Calculated properties

Compound & System & Method & d(As–Ga) to the closest Ga atom [Å] & As–Ga stretching force constant for the nearest Ga atom [eV/Å²] & 2nd shortest As-Ga interatomic distance around As [Å] & Bond-stretching force constant between arsenic and its 2nd closest gallium atom [eV/Å²] & 3rd shortest As–Ga interatomic distance [Å] & As–Ga bond-stretching force constant k (3rd closest Ga atom) [eV/Å²] \\
\hline
Ga1 N1 & interstitial As atom, q = +3 & HSE06 & 2.45 & 9.6 & 2.50 & 8.2 & 2.53 & 9.0 \\